crystal	space group	system	theory	film n at 365 nm	extinction coefficient k of the film at 365 nm
rhodium orthovanadate	P4_3	gap: G0W0, wavelength: 365, period: 100, width: 30, height: 150	r2SCAN+U with the gap of G0W0 from r2SCAN, with independent particles	2.46	1.20
Al4Be20RuCo4Si	R3m	gap: own, wavelength: 365, period: 100, width: 30, height: 150	r2SCAN with the gap of VASP's r2SCAN, with independent particles	3.85	2.62
MgCu2O4	I4_1/a	gap: own, wavelength: 365, period: 100, width: 30, height: 150	r2SCAN, with independent particles	1.77	2.25
AlMnSi	Fdd2	gap: HSE06, wavelength: 365, period: 100, width: 30, height: 100	r2SCAN+rVV10 with the gap of HSE06, with independent particles	4.04	2.43
InRe3Y2	R-3m	gap: HSE06, wavelength: 365, period: 100, width: 30, height: 150	r2SCAN, with independent particles	2.79	2.63
AlIrOsTi	F-43m	gap: G0W0, wavelength: 365, period: 100, width: 30, height: 150	r2SCAN with the gap of G0W0 from r2SCAN, with independent particles	4.67	3.39
RhCoHf2Sb2	I-42d	gap: G0W0, wavelength: 365, period: 100, width: 30, height: 150	r2SCAN with the gap of G0W0 from r2SCAN, with independent particles	4.45	2.37
SnAgSc	F-43m	gap: HSE06, wavelength: 365, period: 100, width: 30, height: 150	r2SCAN, with independent particles	2.85	2.38
bismuth oxytelluride	I4/mmm	gap: own, wavelength: 365, period: 100, width: 30, height: 150	r2SCAN, with independent particles	3.51	2.34
Os3PaB	Pm-3m	gap: HSE06, wavelength: 365, period: 100, width: 30, height: 150	r2SCAN, with independent particles	4.33	2.87
Re4TiN3	P-6m2	gap: HSE06, wavelength: 365, period: 100, width: 30, height: 150	r2SCAN, with independent particles	3.94	2.51
Y2InSi2	P4/mbm	gap: HSE06, wavelength: 365, period: 100, width: 30, height: 150	r2SCAN, with independent particles	2.52	3.15
half-Heusler CoZrSb	-	gap: G0W0, wavelength: 365, period: 100, width: 30, height: 150	r2SCAN with the gap of G0W0 from r2SCAN, with independent particles	2.84	2.92
bulk Janus 3R-molybdenum sulfoselenide	-	gap: G0W0, wavelength: 365, period: 100, width: 30, height: 150	r2SCAN with the gap of G0W0 from r2SCAN, with independent particles	3.70	2.31
CdSb2Se2S2	R-3m	gap: own, wavelength: 365, period: 100, width: 30, height: 150	r2SCAN+D4, with independent particles	3.81	2.93
SnRhMgSc	F-43m	gap: HSE06, wavelength: 365, period: 100, width: 30, height: 150	PBEsol with the gap of HSE06, with independent particles	4.13	2.69